At the DFT (LDA) level, ZrS3 (P21/m) (+2% uniaxial strain along [100]) shows an energy relative to the unstrained cell of 2.601 meV/atom and a uniaxial stress, positive in tension of 2.065 GPa. At the MACE-MPA-0 (machine-learned potential) level, MgHg4STe4 (Imm2) (-2% uniaxial strain along [001]) shows an energy relative to the unstrained cell of 1.021 meV/atom and a uniaxial stress, positive in tension of -0.461 GPa. At the DFT-PBEsol level, ordered Sn₀.₂₅Si₀.₇₅ (R3m) (ε_biax = -1.6% in the (0001) plane) shows an energy relative to the unstrained cell of 6.463 meV/atom and a mean in-plane stress, positive in tension of -2.635 GPa. According to DFT-HSE06, D019 GaFe₃ (P6₃/mmc) (+1.6% [0001] uniaxial strain) (remark: doubtful) has an energy relative to the unstrained cell of 2.819 meV/atom and a uniaxial stress, positive in tension of 4.050 GPa. At the AM05 level, hexagonal Al₄SiC₄ (uniaxially strained by +3% along [11̄00], zero transverse strain) shows an energy relative to the unstrained cell of 10.76 meV/atom and a uniaxial stress, positive in tension of 10.01 GPa. At the DFT-PBEsol level, InAuRa₂O₄ (P4/mmm) (ε_biax = +0.75% in the (110) plane) shows an energy relative to the unstrained cell of 1.174 meV/atom and a mean in-plane stress, positive in tension of 1.319 GPa. According to PET-OMat-S (machine-learned potential), Zn₇S₃Te₄ (Imm2) ([001], [100] shear strain component = +1.5%) has an energy relative to the unstrained cell of 0.599 meV/atom and a shear stress of 0.506 GPa. According to DFT-r2SCAN, 10H-ZnS (ε_biax = +1.5% in the (112̄0) plane, all other strains zero) has an energy relative to the unstrained cell of 4.887 meV/atom and a mean in-plane stress, positive in tension of 2.591 GPa. According to DFT-r2SCAN, B₂NP (Pmn2₁) (-0.75% [010] uniaxial strain) has an energy relative to the unstrained cell of 0.965 meV/atom and a uniaxial stress, positive in tension of -4.492 GPa. At the DFT-r2SCAN level, orthorhombic CsPbBr3 (Pnma) (+2.4% uniaxial strain along [100]) shows an energy relative to the unstrained cell of 0.753 meV/atom and a uniaxial stress, positive in tension of 0.247 GPa. At the DFT-PBEsol level, GaHg₂CuTe₃S (Cm) (ε_biax = +3.6% in the (001) plane) shows an energy relative to the unstrained cell of 11.00 meV/atom and a mean in-plane stress, positive in tension of 1.684 GPa. At the vdW-DF-cx level, Al4N3P (P-43m) (+0.75% biaxial strain in the (001) plane) shows an energy relative to the unstrained cell of 0.852 meV/atom and a mean in-plane stress, positive in tension of 1.429 GPa.